* La$_2$Cu$_6$P$_3$ (lanthanum copper phosphide) (space group P-62m): PET-OMat-S (machine-learned potential) mean atomic volume 16.5 Å^3/atom
* TiCu$_3$ intermetallic (space group Pmmn): PET-MAD-S 1.6 (machine-learned potential) mean atomic volume 12.6 Å^3/atom
* Zn$_2$SnSe$_4$ (zinc tin selenide) (space group P-42m): SOGGA11 mean atomic volume 29.2 Å^3/atom
* MoRh$_6$Sn intermetallic (space group P4/mmm): DFT-r2SCAN mean atomic volume 14.6 Å^3/atom